DFT results

1. InGaNSb (No. 156), -1% biaxial strain in the (0001) plane: GGA-PBEsol (remark: doubtful) average Fermi velocity 4.632 10⁵ m/s
2. α′-Ag<sub>3</sub>In: DFT-LDA average Fermi velocity 12.15 10⁵ m/s
3. LuPb<sub>2</sub> (No. 139): GGA-PBE (remark: doubtful) average Fermi velocity 6.481 10⁵ m/s
4. LaPb<sub>2</sub> (No. 191): GGA-PBE (remark: doubtful) average Fermi velocity 4.826 10⁵ m/s
5. CoRu (No. 166), on the lattice of CoFe: GGA-PBEsol average Fermi velocity 4.589 10⁵ m/s, largest single-site spin moment (m<sub>max</sub>) 0.000 μB
6. Ag<sub>2</sub>AuAl (No. 156), at 2.5 GPa: GGA-PBEsol (remark: doubtful) average Fermi velocity 10.98 10⁵ m/s
7. PtCoOSe (No. 160): GGA-PBE average Fermi velocity 3.152 10⁵ m/s
8. L12 LuAl3 (Pm-3m): DFT-LDA (remark: doubtful) average Fermi velocity 7.592 10⁵ m/s